Calculated properties

Q: What does r2SCAN+rVV10 give for La4GeI5 (C2/m, #12)?
A: The width of the photon-energy interval showing hyperbolic behaviour is 0.40 eV, the C* (CIE L*C*h) is 2, the lightness index L* is 50, the CIELAB red–green component is -2, the b* is -1 and the minimum plasma frequency over polarization directions is 0.83 eV.

Task: estimate the HSE result for PbBi2MgTi2O9 (P1, #1).
Answer: magnetic moment per atom 0.0 μB per atom

Q: What does r2SCAN+rVV10 give for MgGaSiAs3 (Cc, #9)?
A: The mass density is 4.17 g/cc, the formation energy with respect to competing phases is 25 meV per atom and the cohesion energy is 3.54 eV per atom.

Task: estimate the Boltzmann equation in PET-OMat, on a structure that the potential relaxed and DFT didn't result for FeAlB2O6 (P312) (temperature: 300, grain: 20).
Answer: average phonon thermal conductivity at room temperature from Boltzmann transport with an ML potential 14.22 W/mK, MLIP-BTE lattice thermal conductivity κL in the best-conducting direction at room temperature 14.23 W/mK, κL along the lowest-κ direction at room temperature (MLIP, BTE) 14.20 W/mK, ratio of κL along the most conductive direction to that along the least conductive at room temperature (Boltzmann transport, ML interatomic potential) 1.00, average isotopically pure lattice thermal conductivity at room temperature (BTE, machine-learning potential) 14.42 W/mK and average phonon broadening relative to mode frequency at room temperature from the BTE with a machine-learning force field 1.06 %

Task: estimate the scattering in proportion to the density of states in r2SCAN with spin-orbit coupling result for SbS (P-3m1) (temperature: 300, doping: 20).
Answer: S (n-type, 10²⁰ cm⁻³, 300 K, τ ∝ 1/DOS) -53 μV/K and Seebeck coefficient at room temperature and a hole concentration of 10²⁰ cm⁻³ (scattering rate proportional to the DOS) -67 μV/K

Task: estimate the r²SCAN result for Pt4InBi3 (P-6m2, #187).
Answer: atomic volume 22 Å^3/atom

Q: What does HSE06+D3 give for CdInGaSnP4 (I-4, #82)?
A: The magnetic moment per atom is 0.0 μB per atom.

Task: estimate the r²SCAN result for KSnF3 (Pnma, #62).
Answer: E_f -2.7 eV per atom

Task: estimate the r2SCAN+rVV10 result for PdSnTe (P213).
Answer: E_f -0.4 eV per atom

Q: What does Boltzmann equation in r2SCAN give for LiTaO2 (P63/mmc, #194)?
A: The r2SCAN BTE coherent share of κ_lat at room temperature is 0.38 %, the maximum-to-minimum directional phonon thermal conductivity ratio at room temperature from the r²SCAN functional is 4.5, the κ_lat along the lowest-conductivity axis (T = 300 K, r²SCAN) is 8.01 W/mK, the average frequency-normalised phonon broadening at room temperature at the r2SCAN level is 1.6 % and the mean κ_lat at room temperature obtained by solving the phonon Boltzmann equation with r2SCAN force constants is 26.68 W/mK.

Q: What does r2SCAN+rVV10 give for Mg3GeSb4(BF4)4F18 (R3, #146)?
A: The shear elastic modulus is 12 GPa and the modulus of elasticity is 33 GPa.

Task: estimate the r2SCAN+rVV10 result for Tl2HgSe2 (I4/mmm, #139).
Answer: atomic volume 32 Å^3/atom

Task: estimate the r²SCAN result for Rh3Ga3Ge4 (Im-3m, #229).
Answer: magnetic moment per atom 0.0 μB per atom

Task: estimate the r2SCAN+rVV10 result for HfOSe (P213).
Answer: E_f -2.7 eV per atom

Q: What does r2SCAN+rVV10 give for LiBaN (Pca21, #29) (temperature: 300)?
A: The highest principal lattice thermal conductivity (LTC) at room temperature from an r2SCAN phonon BTE calculation is 5.40 W/mK, the lattice contribution to the thermal conductivity at room temperature (directional average, single isotope per element, r2SCAN + BTE) is 2.75 W/mK, the fractional four-phonon contribution to the inverse lifetime of heat-carrying phonons at room temperature from Boltzmann transport theory at the r2SCAN level is 7.0 %, the phonon mean free path at 50% cumulative lattice thermal conductivity at room temperature (BTE, r2SCAN) is 7.1 nm, the r2SCAN phonon thermal conductivity in the a direction at room temperature from Boltzmann transport theory is 1.27 W/mK and the BTE-calculated b-direction phonon thermal conductivity κph at room temperature in r2SCAN is 5.40 W/mK.

Q: What does r²SCAN give for KCa3Nb4O12 (Im-3)?
A: The polarization-dependent reflectance difference (633 nm) is 0 points and the red-green coordinate a* minus yellow-blue coordinate b* is 60.

Task: estimate the r²SCAN result for CuZn2S2I (P3m1).
Answer: mass density 4.87 g/cc, formation energy with respect to competing phases 58 meV per atom and cohesion energy 3.00 eV per atom

Task: estimate the Boltzmann equation in the hybrid HSE06 result for Cs2Hg3Se4 (Ibam, #72) (temperature: 300).
Answer: mode-averaged relative phonon linewidth ⟨Γ/ω⟩ (HSE06 + BTE, 300 K) 23.51 %

Task: estimate the r²SCAN result for KTaO2 (0001) (P63/mmc, #194) (remark: may be polar).
Answer: surface energy 1.9 J m-2

Task: estimate the r²SCAN result for MnTa2NbS6 (P-1, #2).
Answer: atomic volume 19 Å^3/atom

Q: What does r²SCAN give for Ir2As (Fm-3m)?
A: The mass density is 16.21 g/cc, the formation energy with respect to competing phases is 227 meV per atom and the electronic density of states at the Fermi level N(EF) is 0.28 per eV per atom.

Q: What does r²SCAN give for BaY6Si3B6O24F2 (P3m1)?
A: The shear elastic modulus is 72 GPa and the modulus of elasticity is 187 GPa.

Task: estimate the r2SCAN+U result for TiSn2O4 (P42/mbc, #135).
Answer: mass density 5.36 g/cc and formation energy with respect to competing phases 23 meV per atom

Task: estimate the r²SCAN result for Zn2Pt2SnO8 (Pm).
Answer: shear elastic modulus 65 GPa and modulus of elasticity 175 GPa